Computed values

Calculations on a Hf atom (in C3H9HfO3; bonded to 3 O, and to 2 O of the surface) of the adsorbed product of the step O-H* + Hf(OMe)4 → O-Hf(OMe)3* + MeOH on hydroxylated (-111) surface of monoclinic HfO<sub>2</sub> with 2.3 terminal and 2.3 bridging OH groups per nm² (surface coverage 0.76 nm⁻²) with HSE06 ΔSCF on r²SCAN+rVV10 geometries (remark: not checked against measurements; the product may have lower forms; less sure for a transition metal in a compound) yield a core-level Hf 4f7/2 binding-energy shift (relative to Hf bonded to 4 O in gaseous Hf(OMe)4) of -0.23 eV.